First-principles data

Within a learned potential, on slabs that it relaxed and DFT didn't, BiInO2 (bismuth indium oxide) (P6_3/mmc) is found to have a mean surface energy of the equilibrium shape, from slabs that a learned potential relaxed and DFT didn't of 0.95 J/m², a share of the equilibrium shape on its main form of face, from slabs that a learned potential relaxed and DFT didn't of 46 %, a flatness of the equilibrium shape, from slabs that a learned potential relaxed and DFT didn't of 1, an elongation of the equilibrium shape, from slabs that a learned potential relaxed and DFT didn't of 1.11 and a sphericity of the equilibrium shape, from slabs that a learned potential relaxed and DFT didn't of 0.95.

Within a learned potential, on slabs that it relaxed and DFT didn't, hexagonal ZrO is found to have a mean surface energy of the equilibrium shape, from slabs that a learned potential relaxed and DFT didn't of 1.923 J/m², a share of the equilibrium shape on its main form of face, from slabs that a learned potential relaxed and DFT didn't of 56 %, a flatness of the equilibrium shape, from slabs that a learned potential relaxed and DFT didn't of 1.1, an elongation of the equilibrium shape, from slabs that a learned potential relaxed and DFT didn't of 1 and a sphericity of the equilibrium shape, from slabs that a learned potential relaxed and DFT didn't of 0.93.

Within a learned potential, on slabs that it relaxed and DFT didn't, CaMg2N2 (calcium magnesium nitride) (P-3m1) is found to have a mean surface energy of the equilibrium shape, from slabs that a learned potential relaxed and DFT didn't of 1.08 J/m², a share of the equilibrium shape on its main form of face, from slabs that a learned potential relaxed and DFT didn't of 78 %, a flatness of the equilibrium shape, from slabs that a learned potential relaxed and DFT didn't of 1.17, an elongation of the equilibrium shape, from slabs that a learned potential relaxed and DFT didn't of 1 and a sphericity of the equilibrium shape, from slabs that a learned potential relaxed and DFT didn't of 0.842.

yavapaiite-type BaGe(PO4)2 (C2/m) was studied in a learned potential, on slabs that it relaxed and DFT didn't, where its mean surface energy of the equilibrium shape, from slabs that a learned potential relaxed and DFT didn't equals 0.87 J/m², its share of the equilibrium shape on its main form of face, from slabs that a learned potential relaxed and DFT didn't equals 56 %, its flatness of the equilibrium shape, from slabs that a learned potential relaxed and DFT didn't equals 1.31, its elongation of the equilibrium shape, from slabs that a learned potential relaxed and DFT didn't equals 1.09 and its sphericity of the equilibrium shape, from slabs that a learned potential relaxed and DFT didn't equals 0.859.

Within a learned potential, on slabs that it relaxed and DFT didn't, tetragonal RuNb is found to have a mean surface energy of the equilibrium shape, from slabs that a learned potential relaxed and DFT didn't of 2.63 J/m², a share of the equilibrium shape on its main form of face, from slabs that a learned potential relaxed and DFT didn't of 52.2 %, a flatness of the equilibrium shape, from slabs that a learned potential relaxed and DFT didn't of 1.04, an elongation of the equilibrium shape, from slabs that a learned potential relaxed and DFT didn't of 1 and a sphericity of the equilibrium shape, from slabs that a learned potential relaxed and DFT didn't of 0.95.

Na2HgSnS4 (sodium mercury tin sulfide) (I-4) (face: (0 0 1)) was studied in a learned potential, on slabs that it relaxed and DFT didn't, where its mean surface energy of the equilibrium shape, from slabs that a learned potential relaxed and DFT didn't equals 0.45 J/m², its share of the equilibrium shape on its main form of face, from slabs that a learned potential relaxed and DFT didn't equals 38 %, its flatness of the equilibrium shape, from slabs that a learned potential relaxed and DFT didn't equals 1, its elongation of the equilibrium shape, from slabs that a learned potential relaxed and DFT didn't equals 1.02, its sphericity of the equilibrium shape, from slabs that a learned potential relaxed and DFT didn't equals 0.96 and its share of the equilibrium shape on {001}, from slabs that a learned potential relaxed and DFT didn't equals 9 %.

ZrNbN2 (P4/mmm) (face: (0 0 1)) was studied in a learned potential, on slabs that it relaxed and DFT didn't, where its mean surface energy of the equilibrium shape, from slabs that a learned potential relaxed and DFT didn't equals 1.84 J/m², its share of the equilibrium shape on its main form of face, from slabs that a learned potential relaxed and DFT didn't equals 64 %, its flatness of the equilibrium shape, from slabs that a learned potential relaxed and DFT didn't equals 1, its elongation of the equilibrium shape, from slabs that a learned potential relaxed and DFT didn't equals 1.04, its sphericity of the equilibrium shape, from slabs that a learned potential relaxed and DFT didn't equals 0.82 and its share of the equilibrium shape on {001}, from slabs that a learned potential relaxed and DFT didn't equals 31 %.

Within a learned potential, on slabs that it relaxed and DFT didn't, Ba3Ti3O8 (C2/m) is found to have a mean surface energy of the equilibrium shape, from slabs that a learned potential relaxed and DFT didn't of 1.114 J/m², a share of the equilibrium shape on its main form of face, from slabs that a learned potential relaxed and DFT didn't of 12 %, a flatness of the equilibrium shape, from slabs that a learned potential relaxed and DFT didn't of 1.1, an elongation of the equilibrium shape, from slabs that a learned potential relaxed and DFT didn't of 1.02 and a sphericity of the equilibrium shape, from slabs that a learned potential relaxed and DFT didn't of 0.97.

Within a learned potential, on slabs that it relaxed and DFT didn't, ZrMoP (P-62m) is found to have a mean surface energy of the equilibrium shape, from slabs that a learned potential relaxed and DFT didn't of 2.69 J/m², a share of the equilibrium shape on its main form of face, from slabs that a learned potential relaxed and DFT didn't of 45.9 %, a flatness of the equilibrium shape, from slabs that a learned potential relaxed and DFT didn't of 1.02, an elongation of the equilibrium shape, from slabs that a learned potential relaxed and DFT didn't of 1 and a sphericity of the equilibrium shape, from slabs that a learned potential relaxed and DFT didn't of 0.97.

Within a learned potential, on slabs that it relaxed and DFT didn't, CsGaS3 (cesium gallium sulfide) (P2_1/c) is found to have a mean surface energy of the equilibrium shape, from slabs that a learned potential relaxed and DFT didn't of 0.24 J/m², a share of the equilibrium shape on its main form of face, from slabs that a learned potential relaxed and DFT didn't of 52 %, a flatness of the equilibrium shape, from slabs that a learned potential relaxed and DFT didn't of 1.07, an elongation of the equilibrium shape, from slabs that a learned potential relaxed and DFT didn't of 3.12 and a sphericity of the equilibrium shape, from slabs that a learned potential relaxed and DFT didn't of 0.79.

TaFe2B2 (tantalum iron boride) (Cmmm) was studied in a learned potential, on slabs that it relaxed and DFT didn't, where its mean surface energy of the equilibrium shape, from slabs that a learned potential relaxed and DFT didn't equals 3.155 J/m², its share of the equilibrium shape on its main form of face, from slabs that a learned potential relaxed and DFT didn't equals 28 %, its flatness of the equilibrium shape, from slabs that a learned potential relaxed and DFT didn't equals 1.11, its elongation of the equilibrium shape, from slabs that a learned potential relaxed and DFT didn't equals 1.05 and its sphericity of the equilibrium shape, from slabs that a learned potential relaxed and DFT didn't equals 0.96.

Within a learned potential, on slabs that it relaxed and DFT didn't, wurtz-stannite ZnCu2SiS4 is found to have a mean surface energy of the equilibrium shape, from slabs that a learned potential relaxed and DFT didn't of 0.52 J/m², a share of the equilibrium shape on its main form of face, from slabs that a learned potential relaxed and DFT didn't of 47 %, a flatness of the equilibrium shape, from slabs that a learned potential relaxed and DFT didn't of 1.44, an elongation of the equilibrium shape, from slabs that a learned potential relaxed and DFT didn't of 1.61 and a sphericity of the equilibrium shape, from slabs that a learned potential relaxed and DFT didn't of 0.84.

Sr6ZrO8 (strontium zirconium oxide) (Fm-3m) was studied in a learned potential, on slabs that it relaxed and DFT didn't, where its mean surface energy of the equilibrium shape, from slabs that a learned potential relaxed and DFT didn't equals 0.74 J/m², its share of the equilibrium shape on its main form of face, from slabs that a learned potential relaxed and DFT didn't equals 100 %, its flatness of the equilibrium shape, from slabs that a learned potential relaxed and DFT didn't equals 1, its elongation of the equilibrium shape, from slabs that a learned potential relaxed and DFT didn't equals 1 and its sphericity of the equilibrium shape, from slabs that a learned potential relaxed and DFT didn't equals 0.806.

AgNbO3 (Cmcm) (face: (1 3 1)) was studied in a learned potential, on slabs that it relaxed and DFT didn't, where its mean surface energy of the equilibrium shape, from slabs that a learned potential relaxed and DFT didn't equals 1.08 J/m², its share of the equilibrium shape on its main form of face, from slabs that a learned potential relaxed and DFT didn't equals 41 %, its flatness of the equilibrium shape, from slabs that a learned potential relaxed and DFT didn't equals 1.11, its elongation of the equilibrium shape, from slabs that a learned potential relaxed and DFT didn't equals 1.05, its sphericity of the equilibrium shape, from slabs that a learned potential relaxed and DFT didn't equals 0.94 and its share of the equilibrium shape on {131}, from slabs that a learned potential relaxed and DFT didn't equals 0.00 %.

Cd2HgSe2S (Cmc2_1) was studied in a learned potential, on slabs that it relaxed and DFT didn't, where its mean surface energy of the equilibrium shape, from slabs that a learned potential relaxed and DFT didn't equals 0.47 J/m², its share of the equilibrium shape on its main form of face, from slabs that a learned potential relaxed and DFT didn't equals 29 %, its flatness of the equilibrium shape, from slabs that a learned potential relaxed and DFT didn't equals 1.032, its elongation of the equilibrium shape, from slabs that a learned potential relaxed and DFT didn't equals 1.56 and its sphericity of the equilibrium shape, from slabs that a learned potential relaxed and DFT didn't equals 0.92.

Within a learned potential, on slabs that it relaxed and DFT didn't, Bi2SiO5 (Cmc2_1) is found to have a mean surface energy of the equilibrium shape, from slabs that a learned potential relaxed and DFT didn't of 1.03 J/m², a share of the equilibrium shape on its main form of face, from slabs that a learned potential relaxed and DFT didn't of 21 %, a flatness of the equilibrium shape, from slabs that a learned potential relaxed and DFT didn't of 1.05, an elongation of the equilibrium shape, from slabs that a learned potential relaxed and DFT didn't of 1.12 and a sphericity of the equilibrium shape, from slabs that a learned potential relaxed and DFT didn't of 0.96.

Within a learned potential, on slabs that it relaxed and DFT didn't, guanajuatite (Bi2Se3) is found to have a mean surface energy of the equilibrium shape, from slabs that a learned potential relaxed and DFT didn't of 0.36 J/m², a share of the equilibrium shape on its main form of face, from slabs that a learned potential relaxed and DFT didn't of 37 %, a flatness of the equilibrium shape, from slabs that a learned potential relaxed and DFT didn't of 1.36, an elongation of the equilibrium shape, from slabs that a learned potential relaxed and DFT didn't of 1.271 and a sphericity of the equilibrium shape, from slabs that a learned potential relaxed and DFT didn't of 0.88.

Within a learned potential, on slabs that it relaxed and DFT didn't, RhTa3S6 (rhodium tantalum sulfide) (P6_322) is found to have a mean surface energy of the equilibrium shape, from slabs that a learned potential relaxed and DFT didn't of 1.34 J/m², a share of the equilibrium shape on its main form of face, from slabs that a learned potential relaxed and DFT didn't of 23 %, a flatness of the equilibrium shape, from slabs that a learned potential relaxed and DFT didn't of 1.6, an elongation of the equilibrium shape, from slabs that a learned potential relaxed and DFT didn't of 1 and a sphericity of the equilibrium shape, from slabs that a learned potential relaxed and DFT didn't of 0.94.

Within a learned potential, on slabs that it relaxed and DFT didn't, Tl3MnO4 (thallium manganese oxide) (P6_3) is found to have a mean surface energy of the equilibrium shape, from slabs that a learned potential relaxed and DFT didn't of 0.28 J/m², a share of the equilibrium shape on its main form of face, from slabs that a learned potential relaxed and DFT didn't of 59 %, a flatness of the equilibrium shape, from slabs that a learned potential relaxed and DFT didn't of 1, an elongation of the equilibrium shape, from slabs that a learned potential relaxed and DFT didn't of 1.76 and a sphericity of the equilibrium shape, from slabs that a learned potential relaxed and DFT didn't of 0.89.

Within a learned potential, on slabs that it relaxed and DFT didn't, Ba3SO6 (Fm-3m) (face: (1 1 0)) is found to have a mean surface energy of the equilibrium shape, from slabs that a learned potential relaxed and DFT didn't of 0.48 J/m², a share of the equilibrium shape on its main form of face, from slabs that a learned potential relaxed and DFT didn't of 100 %, a flatness of the equilibrium shape, from slabs that a learned potential relaxed and DFT didn't of 1, an elongation of the equilibrium shape, from slabs that a learned potential relaxed and DFT didn't of 1, a sphericity of the equilibrium shape, from slabs that a learned potential relaxed and DFT didn't of 0.95 and a share of the equilibrium shape on {110}, from slabs that a learned potential relaxed and DFT didn't of 0.00 %.

Within a learned potential, on slabs that it relaxed and DFT didn't, Sc2O2Te (I4/mmm) (face: (0 0 1)) is found to have a mean surface energy of the equilibrium shape, from slabs that a learned potential relaxed and DFT didn't of 0.90 J/m², a share of the equilibrium shape on its main form of face, from slabs that a learned potential relaxed and DFT didn't of 28 %, a flatness of the equilibrium shape, from slabs that a learned potential relaxed and DFT didn't of 1.29, an elongation of the equilibrium shape, from slabs that a learned potential relaxed and DFT didn't of 1, a sphericity of the equilibrium shape, from slabs that a learned potential relaxed and DFT didn't of 0.94 and a share of the equilibrium shape on {001}, from slabs that a learned potential relaxed and DFT didn't of 15 %.

Within a learned potential, on slabs that it relaxed and DFT didn't, Sm2Au2Hg (P4/mbm) (face: (0 0 1)) is found to have a mean surface energy of the equilibrium shape, from slabs that a learned potential relaxed and DFT didn't of 1.07 J/m², a share of the equilibrium shape on its main form of face, from slabs that a learned potential relaxed and DFT didn't of 30 %, a flatness of the equilibrium shape, from slabs that a learned potential relaxed and DFT didn't of 1.03, an elongation of the equilibrium shape, from slabs that a learned potential relaxed and DFT didn't of 1, a sphericity of the equilibrium shape, from slabs that a learned potential relaxed and DFT didn't of 0.97 and a share of the equilibrium shape on {001}, from slabs that a learned potential relaxed and DFT didn't of 0.60 %.

MgFeGaO4 (Imma) was studied in a learned potential, on slabs that it relaxed and DFT didn't, where its mean surface energy of the equilibrium shape, from slabs that a learned potential relaxed and DFT didn't equals 1.595 J/m², its share of the equilibrium shape on its main form of face, from slabs that a learned potential relaxed and DFT didn't equals 30 %, its flatness of the equilibrium shape, from slabs that a learned potential relaxed and DFT didn't equals 1, its elongation of the equilibrium shape, from slabs that a learned potential relaxed and DFT didn't equals 1 and its sphericity of the equilibrium shape, from slabs that a learned potential relaxed and DFT didn't equals 0.94.

Within a learned potential, on slabs that it relaxed and DFT didn't, hexagonal InYO3 (P6_3cm) is found to have a mean surface energy of the equilibrium shape, from slabs that a learned potential relaxed and DFT didn't of 1.39 J/m², a share of the equilibrium shape on its main form of face, from slabs that a learned potential relaxed and DFT didn't of 67 %, a flatness of the equilibrium shape, from slabs that a learned potential relaxed and DFT didn't of 1, an elongation of the equilibrium shape, from slabs that a learned potential relaxed and DFT didn't of 1.662 and a sphericity of the equilibrium shape, from slabs that a learned potential relaxed and DFT didn't of 0.90.

Within a learned potential, on slabs that it relaxed and DFT didn't, yavapaiite-type SrGeP2O8 (C2/m) is found to have a mean surface energy of the equilibrium shape, from slabs that a learned potential relaxed and DFT didn't of 0.85 J/m², a share of the equilibrium shape on its main form of face, from slabs that a learned potential relaxed and DFT didn't of 59 %, a flatness of the equilibrium shape, from slabs that a learned potential relaxed and DFT didn't of 1.429, an elongation of the equilibrium shape, from slabs that a learned potential relaxed and DFT didn't of 1.05 and a sphericity of the equilibrium shape, from slabs that a learned potential relaxed and DFT didn't of 0.83.

Within a learned potential, on slabs that it relaxed and DFT didn't, Cu2CdO4 (copper cadmium oxide) (I4_1/a) is found to have a mean surface energy of the equilibrium shape, from slabs that a learned potential relaxed and DFT didn't of 1.52 J/m², a share of the equilibrium shape on its main form of face, from slabs that a learned potential relaxed and DFT didn't of 19 %, a flatness of the equilibrium shape, from slabs that a learned potential relaxed and DFT didn't of 1, an elongation of the equilibrium shape, from slabs that a learned potential relaxed and DFT didn't of 1.16 and a sphericity of the equilibrium shape, from slabs that a learned potential relaxed and DFT didn't of 0.963.

ilmenite-type MnNiO3 was studied in a learned potential, on slabs that it relaxed and DFT didn't, where its mean surface energy of the equilibrium shape, from slabs that a learned potential relaxed and DFT didn't equals 1.53 J/m², its share of the equilibrium shape on its main form of face, from slabs that a learned potential relaxed and DFT didn't equals 41 %, its flatness of the equilibrium shape, from slabs that a learned potential relaxed and DFT didn't equals 1.43, its elongation of the equilibrium shape, from slabs that a learned potential relaxed and DFT didn't equals 1 and its sphericity of the equilibrium shape, from slabs that a learned potential relaxed and DFT didn't equals 0.92.

Y2IrO6 (yttrium iridium oxide) (P2_1/c) was studied in a learned potential, on slabs that it relaxed and DFT didn't, where its mean surface energy of the equilibrium shape, from slabs that a learned potential relaxed and DFT didn't equals 0.947 J/m², its share of the equilibrium shape on its main form of face, from slabs that a learned potential relaxed and DFT didn't equals 33 %, its flatness of the equilibrium shape, from slabs that a learned potential relaxed and DFT didn't equals 1.18, its elongation of the equilibrium shape, from slabs that a learned potential relaxed and DFT didn't equals 1.04 and its sphericity of the equilibrium shape, from slabs that a learned potential relaxed and DFT didn't equals 0.90.

Within a learned potential, on slabs that it relaxed and DFT didn't, Sc3Te (Cmcm) is found to have a mean surface energy of the equilibrium shape, from slabs that a learned potential relaxed and DFT didn't of 1.22 J/m², a share of the equilibrium shape on its main form of face, from slabs that a learned potential relaxed and DFT didn't of 26 %, a flatness of the equilibrium shape, from slabs that a learned potential relaxed and DFT didn't of 1.11, an elongation of the equilibrium shape, from slabs that a learned potential relaxed and DFT didn't of 1 and a sphericity of the equilibrium shape, from slabs that a learned potential relaxed and DFT didn't of 0.97.

MnBO3 (C2/c) was studied in a learned potential, on slabs that it relaxed and DFT didn't, where its mean surface energy of the equilibrium shape, from slabs that a learned potential relaxed and DFT didn't equals 0.84 J/m², its share of the equilibrium shape on its main form of face, from slabs that a learned potential relaxed and DFT didn't equals 47 %, its flatness of the equilibrium shape, from slabs that a learned potential relaxed and DFT didn't equals 1.68, its elongation of the equilibrium shape, from slabs that a learned potential relaxed and DFT didn't equals 1.09 and its sphericity of the equilibrium shape, from slabs that a learned potential relaxed and DFT didn't equals 0.82.

Within a learned potential, on slabs that it relaxed and DFT didn't, TiP (titanium phosphide) (P6_3/mmc) is found to have a mean surface energy of the equilibrium shape, from slabs that a learned potential relaxed and DFT didn't of 1.80 J/m², a share of the equilibrium shape on its main form of face, from slabs that a learned potential relaxed and DFT didn't of 53.6 %, a flatness of the equilibrium shape, from slabs that a learned potential relaxed and DFT didn't of 1, an elongation of the equilibrium shape, from slabs that a learned potential relaxed and DFT didn't of 1.17 and a sphericity of the equilibrium shape, from slabs that a learned potential relaxed and DFT didn't of 0.93.

Al2HfO5 (Cmcm) was studied in a learned potential, on slabs that it relaxed and DFT didn't, where its mean surface energy of the equilibrium shape, from slabs that a learned potential relaxed and DFT didn't equals 1.34 J/m², its share of the equilibrium shape on its main form of face, from slabs that a learned potential relaxed and DFT didn't equals 57 %, its flatness of the equilibrium shape, from slabs that a learned potential relaxed and DFT didn't equals 1.15, its elongation of the equilibrium shape, from slabs that a learned potential relaxed and DFT didn't equals 1.02 and its sphericity of the equilibrium shape, from slabs that a learned potential relaxed and DFT didn't equals 0.87.